Computed values

When intermetallic Au₃Al [I4/mmm, no. 139] is calculated with vdW-DF, the volume is 18.3 Å³ per atom.

When hafnium chromium molybdenum nitride (Hf₂CrMoN₂) [Amm2, no. 38] is calculated with r2SCAN, the volume is 13.4 Å³ per atom.

When manganese cobalt boride (Mn₂Co₂₁B₆) [Fm3̄m, no. 225] (at 6 gigapascals) is calculated with r2SCAN, the volume is 9.5 Å³ per atom.

We ran HSE06 on intermetallic HfGaIr₂ [Fm3̄m, no. 225] (keeping the HfMnIr₂ lattice) and found that its calculated band gap is 0.00 eV.

When strontium calcium vanadium oxide (SrCa₃V₂O₈) [Amm2, no. 38] is calculated with r2SCAN, the density of states within about 0.4 eV of the Fermi level is 0.249 states/eV per atom, the spin polarisation near the Fermi level is 93.71 % and the largest spin moment on one atom is 1.015 μB.

When 36H-carborundum [P3m1, no. 156] (+1% biaxial strain in (0001), no Poisson relaxation) is calculated with PBEsol, the static dielectric constant is 10.7. Experiment gives unstrained SiC (phase not stated) a static permittivity of 10.1 (298 K).

When Ba₂SeH₂ [I4/mmm, no. 139] (uniaxial [100] strain of -0.8%) is calculated with SCAN, the calculated band gap is 2.37 eV.

We ran PBEsol on SnPdTe₃Se [P3m1, no. 156] and found that its density of states within about 0.2 eV of the Fermi level is 0.457 states/eV per atom.

We ran GAM on intermetallic ZrFeCo₄ [F4̄3m, no. 216] (under biaxial strain of -1.2% in the (001) plane) and found that its density of states within about 0.2 eV of the Fermi level is 1.075 states/eV per atom, its spin polarisation near the Fermi level is -65.69 % and its largest spin moment on one atom is 2.937 μB.

We ran PBEsol on intermetallic CoNiAgCu [Pmm2, no. 25] (under uniaxial strain of +1% in the [001] direction, other dimensions fixed) and found that its mean distance to the nearest neighbour is 2.516 Å, its shortest distance from Cu to its first shell of neighbours is 2.564 Å and its longest distance from Cu to its first shell of neighbours is 2.598 Å.

We ran PBEsol on yttrium zinc tin nitride (Y₂ZnSnN₄) [Pm, no. 6] and found that its density is 5.589 g/cm³, its mean distance to the nearest neighbour is 2.132 Å, its lattice constant a is 4.722 Å, its lattice constant b is 3.731 Å, its lattice constant c is 7.049 Å and its β of the conventional cell is 90.82 °.

We ran revTPSS on magnesium iridium oxide (Mg₃IrO₆) [R3̄, no. 148] (under biaxial strain of +2% in the (0001) plane) and found that its density of states within about 0.4 eV of the Fermi level is 0.626 states/eV per atom, its energy relative to the unstrained cell is 5.566 meV/atom and its mean in-plane stress, positive in tension is 4.242 GPa.

When uranium cobalt silicide (UCo₅Si₃) [P4/mmm, no. 123] is calculated with PET-OMat-S (machine-learned potential), the shear modulus (Hill average) is 82.33 GPa, the Young's modulus (Hill average) is 211.2 GPa, the elastic constant C11 is 268.0 GPa, the elastic constant C12 is 61.73 GPa, the elastic constant C13 is 138.2 GPa and the elastic constant C33 is 259.9 GPa.

When palladium aluminum antimonide (Pd₆AlSb) [Amm2, no. 38] is calculated with PBEsol (remark: doubtful: it relaxed to a cell whose proportions differ from the given one's by over 8%), the volume is 15.0 Å³ per atom.

When Zr₃SnSe₆Te₂ [P1, no. 1] is calculated with HSE06+D3(BJ), the density of states within about 0.4 eV of the Fermi level is 0.107 states/eV per atom.

We ran r2SCAN on Bi₄Ti₃O₁₂ (BIT) [I4/mmm, no. 139] (at 7.5 gigapascals) and found that its lattice constant a is 3.780 Å, its lattice constant c is 31.84 Å, its density is 8.551 g/cm³, its mean distance to the nearest neighbour is 2.017 Å, its shortest distance from Bi to its first shell of neighbours is 2.268 Å and its longest distance from Bi to its first shell of neighbours is 2.855 Å. Measurements on Bi4Ti3O12 (Aurivillius, I4/mmm) at ambient pressure find a = 3.866 Å. Measurements on Bi4Ti3O12 (tetragonal, I4/mmm) at ambient pressure find a density of 7.96 g/cm³.

We ran PBEsol on MnCr2SnO6 [R3] and found that its calculated band gap is 0.71 eV.

We ran GLLB-SC on YAuOS [Cmme, no. 67] (under biaxial strain of +1% in the (001) plane) and found that its electron effective mass is 1.35 electron masses.

We ran MACE-MPA-0 (machine-learned potential) on intermetallic ZrAu₅Ag₂ [I4/mmm, no. 139] (remark: without LO-TO splitting) and found that its highest zone-center phonon is 150 cm⁻¹.

When lanthanum palladium arsenide (LaPdAs) [P6̄m2, no. 187] is calculated with SOGGA, the volume is 21.5 Å³ per atom.

We ran r2SCAN on intermetallic VHg₅Ag₂ [I4/mmm, no. 139] and found that its calculated band gap is 0.00 eV.

When lanthanum tin selenide (La₄SnSe₃) [I4/mmm, no. 139] (under uniaxial strain of -2.25% in the [110] direction, other dimensions fixed) is calculated with r2SCAN, the calculated band gap is 0.00 eV.

When Au3Mg4 [I4/mmm] (+2.4% biaxial strain in the (110) plane) is calculated with r2SCAN, the volume is 19.1 Å³ per atom.

When intermetallic RhCo₄ [I4/m, no. 87] is calculated with PET-OMat-S (machine-learned potential), the lowest optical phonon at the zone centre (negative if imaginary) is 155.7 cm⁻¹.